ZrTi2Ba3O9 in Cmmm, -2.4% biaxial strain in the (001) plane by r2SCAN → volume 13 Å3/atom
Zn5MgO6 in P31m, -2.25% biaxial strain in the (0001) plane by HSE06@PBE → computed E_gap 2.9 eV